At the RPBE//r2SCAN+rVV10 level, the reaction SiH3CH3(g) → SiH2CH3* + H* (dissociative adsorption) at two neighbouring rebonded atoms at a step's foot (bare Si and bare Si) on clean vicinal Si(001)-2×1 with rebonded SB steps (4.73 nm² slab cell) (remark: r2SCAN+rVV10 missed its lab check on barriers; a structure isn't fully relaxed; its electronic state is in doubt; the steps were kept buckled, though a level form with spins is lower in some methods) shows a reverse barrier of 1.92 eV.
According to DD-PBE0, interstitial O in amorphous In-Ga oxide (In:Ga = 2:1) (at a site where it rests at charge 0 as a peroxide ion, with O bonded to Ga at 1.96 Å, Ga at 2.23 Å, and O bonded to Ga at 1.96 Å, In at 2.28 Å) (remark: a learned potential made the glass; not checked against measurements, and a related check on crystals missed; a single hole may be bound too weakly; one site in one model) has an effective correlation energy U of -0.52 eV.
At the scalar-relativistic MP2 level, an isolated pair of neutral Br and In atoms (lowest electronic state found, head-on collision, by centre-of-mass energy) (remark: not checked against measurements) shows a distance of closest approach (at 1 eV) of 1.878 Å, a distance of closest approach (at 3 eV) of 1.808 Å, a distance of closest approach (at 10 eV) of 1.649 Å, a distance of closest approach (at 30 eV) of 1.430 Å, a distance of closest approach (at 100 eV) of 1.151 Å and a distance of closest approach (at 300 eV) of 0.912 Å.
At the RPBE//r2SCAN+rVV10 level, the reaction Hf(CF3COO)2* + CF3COOH(g) → Hf(CF3COO)3* + H* (on O) at a top Hf atom (originally bonded to 6 O) on pristine monoclinic HfO2(-111) (lateral cell area of 1.31 nm²) (remark: not checked against measurements; a state may be metastable) shows a reaction energy of the ligand's uptake of -0.60 eV.
At the DFT (r2SCAN) level, an In atom (with a share of the trapped electrons; neighbours O at 2.10, 2.16, 2.20 and 2.56 Å; nearest metal In at 2.83 Å; 5.02 Å from the defect) at interstitial H (charge -1; as a hydroxyl; nearest metals Ga at 2.4 Å, Zn at 2.6 Å, Zn at 2.8 Å, In at 2.9 Å and Ga at 3.0 Å) in amorphous mixed oxide of indium, gallium and zinc in the atomic proportions 4:2:3 (remark: such values missed their lab check, which had only other elements; a learned potential made the glass; metals trap two of the electrons, and in HSE06 such forms are almost never as stable as charge +1) shows a quadrupole coupling C_Q of ¹¹⁵In of -169 MHz and a field-gradient asymmetry η of 0.69.
According to rev-vdW-DF2//r2SCAN+rVV10, the reaction Y* + 3 F* + pyridine(g) → Y vacancy + YF3(py)(g) (py = pyridine) at a top Y atom (originally bonded to 8 F) on YF3 (010) surface (lateral cell area of 1.66 nm²) (remark: not checked against measurements) has an overall reaction energy per atom removed of 4.17 eV.
According to RPBE, host Ga-O bond close to the interface of an amorphous HfO2 film on amorphous InGaZnO4 (1.4 Å into the amorphous InGaZnO4 from interface 1, total charge 0, reaction: among the atoms of Ga-O + H2, a step that breaks Ga-H, Ga-H and O-H and forms Ga-H, Ga-H and O-H) (remark: one path at one site in one model; not checked against measurements) has a reaction energy (final less initial state) of -0.44 eV.
At the DD-PBE0 on HSE06 geometries level, In on Al's site in α-Al2O3 [R-3c] (charge +1, spin 1/2, about C1 symmetry, nucleus: O with 4 Al at 1.89 to 2.10 Å, 2.39 Å from the atom with the most spin) shows an isotropic ¹⁷O hyperfine coupling a of -43.5 MHz, an axial ¹⁷O hyperfine coupling b (A∥ = a + 2b) of -58.0 MHz, a quadrupole coupling eQVzz/h of ¹⁷O of -4.75 MHz and a net spin on the atom (in its Voronoi cell) of 0.347 electrons.
At the RPBE on rescaled r2SCAN geometries level, N trapped at a vacancy of Al in cubic Ir-Al compound IrAl [Pm-3m] (relative to the vacancy-free host, N adjacent to 3 Al and 2 Ir, NH3 as N source and H2 as by-product, pure Al as reservoir for the removed Al) (remark: not checked against measurements; the real crystal is probably full of vacancies, unlike this ideal one) shows a solution energy (without zero-point energy) of 5.33 eV and a solution energy (with zero-point energy from r2SCAN) of 4.94 eV.
According to optB88-vdW//rev-vdW-DF2, the reaction CCCHCHCC* + O* → CCCHCCC* + OH* on Mo(321) (remark: the same calculation in rev-vdW-DF2 missed its lab check; a much lower path may exist) has an activation barrier from the separately adsorbed reactants of 2.20 eV.
According to ωB97M-V//r2SCAN+rVV10, the ligand transfer F* + BCl3 → Cl* + BFCl2, which hands Cl to a top Zn atom (originally bonded to 4 F and 1 O) on fluorinated (10-10)-oriented wurtzite ZnO, fluorine areal density 11.9×10¹⁴ cm⁻² (lateral cell area of 1.34 nm²) (remark: r2SCAN+rVV10 missed its lab check on barriers; a higher saddle may lie on the way; no saddle was found; the surface is metastable, as it has a lower form) has an overall barrier (largest rise from any state to a later one, desorption included) of 0.42 eV.
At the r2SCAN + dilute-defect thermodynamics level, a missing Al atom in tetragonal Al-V compound Al3V [I4/mmm] (Al site, Wyckoff position 4d, Al3Ti-type (D0_22)) (remark: not checked against measurements; its electronic state is unsure) shows an effective formation energy at low temperature (stoichiometric crystal) of 2.16 eV.
According to binary-encounter-Bethe (BEB) theory on Hartree-Fock orbitals with an ωB97M-V threshold, gaseous AlMe2(OSiH3) (name: dimethyl(siloxo)aluminium) (remark: not checked against measurements) has an electron-impact ionization rate coefficient (Maxwellian electrons, kT = 2 eV) of 2.4e-16 m³/s, an electron-impact ionization rate coefficient (Maxwellian electrons, kT = 3 eV) of 2.3e-15 m³/s, an electron-impact ionization rate coefficient (Maxwellian electrons, kT = 5 eV) of 1.7e-14 m³/s and an electron-impact ionization rate coefficient (Maxwellian electrons, kT = 10 eV) of 9.4e-14 m³/s.
At the HISS level, O vacancy near the amorphous SiO2/amorphous InGaZnO4 interface (2.2 Å into the amorphous InGaZnO4 from interface 2, total charge 0, reaction: the O vacancy + H2 → 2 H on its cations) (remark: one path at one site in one model; the products have a lower arrangement; not checked against measurements) shows a reverse barrier of 1.43 eV and a reaction energy (final less initial state) of -0.51 eV.
At the DFT (r2SCAN) level, cleavage through a sheet of Be on Ru sites in the (0001) plane of Ru [P63/mmc] (3.95 Be per nm² or 1 per 4 primitive cells of the plane, neutral cell, cut between atomic planes 2.13 Å apart) shows a traction (at a rigid opening of 2.2 Å) of 7.15 GPa.
At the DFT (PBEsol) level, a supported In_4 cluster on bare AlN(10-10) (lowest total energy among the structures sampled, no cluster-surface reaction) (remark: the same calculation in r2SCAN+rVV10 missed its lab check) shows a binding energy per atom against isolated adatoms (positive if bound) of 0.51 eV, an energy to detach one atom as an isolated adatom of 0.90 eV, a binding energy per atom against free atoms (positive if bound) of 2.56 eV and an energy to split into adsorbed clusters of 2 and 2 atoms of 1.13 eV.